First-principles data

harmonic transition-state theory on optB88-vdW//rev-vdW-DF2 run on Mo(321) surface reaction step MoO2Cl2(s) + SiH3(s) → MoO2Cl(s) + SiH3Cl(s), with (s) denoting an adsorbed surface species (remark: the same calculation in rev-vdW-DF2 missed its lab check on barriers; only an estimate, as no saddle converged; further bonds break past the saddle) finished: common logarithm of the rate constant of the forward reaction in s⁻¹ per site, at 200 °C and unit coverages = -3.5, common logarithm of the rate constant of the forward reaction in s⁻¹ per site, at 300 °C and unit coverages = -0.4, common logarithm of the rate constant of the forward reaction in s⁻¹ per site, at 400 °C and unit coverages = 1.8, log10 of the site-normalized backward rate constant in s⁻¹ at unit coverages, 300 °C = 8.9
harmonic transition-state theory on r2SCAN+rVV10//rev-vdW-DF2 run on CH3CO* → CH3C* + O* on Ni/Si-terminated NiSi(111) (remark: the same calculation in rev-vdW-DF2 missed its lab check on barriers) finished: base-10 logarithm of the forward reaction rate constant in s⁻¹ at 200 °C = 6.9, base-10 logarithm of the forward reaction rate constant in s⁻¹ at 300 °C = 8.0, base-10 logarithm of the forward reaction rate constant in s⁻¹ at 400 °C = 8.7, log10 of the site-normalized backward rate constant in s⁻¹ at unit coverages, 300 °C = -0.1
harmonic transition-state theory on r2SCAN+rVV10//rev-vdW-DF2 run on the reaction SiH2SiH2* → 2 SiH2* on Si-terminated hexagonal MoSi2(10-11) (remark: the same calculation in rev-vdW-DF2 missed its lab check on barriers; the saddle has no imaginary mode on a rigid slab) finished: base-10 logarithm of the forward reaction rate constant in s⁻¹ at 200 °C = 7.3, base-10 logarithm of the forward reaction rate constant in s⁻¹ at 300 °C = 8.4, base-10 logarithm of the forward reaction rate constant in s⁻¹ at 400 °C = 9.1, log10 of the site-normalized backward rate constant in s⁻¹ at unit coverages, 300 °C = 5.2
harmonic transition-state theory on RPBE//rev-vdW-DF2 run on elementary step Al(CH3)3F* + * → Al(CH3)2F* + CH3* on Ru(0001) (remark: a bond is so stretched that an adsorbate may be little more than its pieces; a pose with a barely broken bond is lower; a reactant or product has no intact minimum) finished: base-10 logarithm of the forward reaction rate constant in s⁻¹ at 200 °C = 11.7, base-10 logarithm of the forward reaction rate constant in s⁻¹ at 300 °C = 11.8, base-10 logarithm of the forward reaction rate constant in s⁻¹ at 400 °C = 11.9
harmonic transition-state theory on optB88-vdW//rev-vdW-DF2 run on cyclo[CCCH2CH2CCHCH2CH]* → cyclo[CCCH2CH2CCCH2CH]* + H* on Rh(211) (remark: the same calculation in rev-vdW-DF2 missed its lab check on barriers) finished: base-10 logarithm of the forward reaction rate constant in s⁻¹ at 200 °C = 10.0, base-10 logarithm of the forward reaction rate constant in s⁻¹ at 300 °C = 10.5, base-10 logarithm of the forward reaction rate constant in s⁻¹ at 400 °C = 10.9, log10 of the site-normalized backward rate constant in s⁻¹ at unit coverages, 300 °C = 4.5
harmonic transition-state theory on r2SCAN+rVV10//rev-vdW-DF2 run on Al(CH3) + H → Al + CH4 (all species adsorbed on Al-terminated RuAl(100)) (remark: the same calculation in rev-vdW-DF2 missed its lab check on barriers; a lower minimum lies just before the saddle) finished: common logarithm of the rate constant of the forward reaction in s⁻¹ per site, at 200 °C and unit coverages = -1.4, common logarithm of the rate constant of the forward reaction in s⁻¹ per site, at 300 °C and unit coverages = 1.2, common logarithm of the rate constant of the forward reaction in s⁻¹ per site, at 400 °C and unit coverages = 3.0
harmonic transition-state theory on r2SCAN+rVV10//rev-vdW-DF2 run on MoO2(NH2)Br2* → MoO2Br2* + NH2* on the Mo/N-terminated β-Mo2N(001) surface (remark: the same calculation in rev-vdW-DF2 missed its lab check on barriers; further bonds break past the saddle) finished: base-10 logarithm of the forward reaction rate constant in s⁻¹ at 200 °C = 6.7, base-10 logarithm of the forward reaction rate constant in s⁻¹ at 300 °C = 7.8, base-10 logarithm of the forward reaction rate constant in s⁻¹ at 400 °C = 8.5, log10 of the site-normalized backward rate constant in s⁻¹ at unit coverages, 300 °C = 2.4
harmonic transition-state theory on RPBE//rev-vdW-DF2 run on elementary step SiH2N(C(CH3)(NCH3))(CH3)* → SiH2* + Me-amd* on the (111) surface of iridium, Me-amd: N,N'-dimethylacetamidinate finished: base-10 logarithm of the forward reaction rate constant in s⁻¹ at 200 °C = 4.7, base-10 logarithm of the forward reaction rate constant in s⁻¹ at 300 °C = 6.2, base-10 logarithm of the forward reaction rate constant in s⁻¹ at 400 °C = 7.3, log10 of the site-normalized backward rate constant in s⁻¹ at unit coverages, 300 °C = -1.8
harmonic transition-state theory on optB88-vdW//rev-vdW-DF2 run on Sc(CH3)Br2* dissociation into ScBr2* and CH3* on the Al/Sc-terminated Al3Sc(111) surface (remark: the same calculation in rev-vdW-DF2 missed its lab check on barriers) finished: base-10 logarithm of the forward reaction rate constant in s⁻¹ at 200 °C = 6.3, base-10 logarithm of the forward reaction rate constant in s⁻¹ at 300 °C = 7.5, base-10 logarithm of the forward reaction rate constant in s⁻¹ at 400 °C = 8.3, log10 of the site-normalized backward rate constant in s⁻¹ at unit coverages, 300 °C = 9.3
harmonic transition-state theory on r2SCAN+rVV10//rev-vdW-DF2 run on reaction CO* → C* + O* on Al/Ni-terminated NiAl(110) precovered with 8.5 CO per nm², 0.94 nm² cell (remark: the same calculation in rev-vdW-DF2 missed its lab check on clean surfaces' barriers; the barrier may be too high, as the path starts above the reactants' lowest state; the saddle has no imaginary mode on a rigid slab; the surface itself rearranges; the saddle is mainly another motion than the bond's breaking) finished: base-10 logarithm of the forward reaction rate constant in s⁻¹ at 200 °C = -8.7, base-10 logarithm of the forward reaction rate constant in s⁻¹ at 300 °C = -5.2, base-10 logarithm of the forward reaction rate constant in s⁻¹ at 400 °C = -2.7, log₁₀ of the reaction probability per gas-surface collision at 300 °C, without blocking by the layer = -17.8
harmonic transition-state theory on RPBE//rev-vdW-DF2 run on dissociation of adsorbed CH2CN into adsorbed CHCN and H on Cu(111) finished: base-10 logarithm of the forward reaction rate constant in s⁻¹ at 200 °C = -3.0, base-10 logarithm of the forward reaction rate constant in s⁻¹ at 300 °C = -0.2, base-10 logarithm of the forward reaction rate constant in s⁻¹ at 400 °C = 1.7, log10 of the site-normalized backward rate constant in s⁻¹ at unit coverages, 300 °C = 6.6
harmonic transition-state theory on RPBE//rev-vdW-DF2 run on loss of one I atom from adsorbed SiF2I to the surface, forming SiF2* and I*, on Si-terminated NbSi2(10-12) finished: base-10 logarithm of the forward reaction rate constant in s⁻¹ at 200 °C = 11.4, base-10 logarithm of the forward reaction rate constant in s⁻¹ at 300 °C = 11.6, base-10 logarithm of the forward reaction rate constant in s⁻¹ at 400 °C = 11.8, log10 of the site-normalized backward rate constant in s⁻¹ at unit coverages, 300 °C = 7.9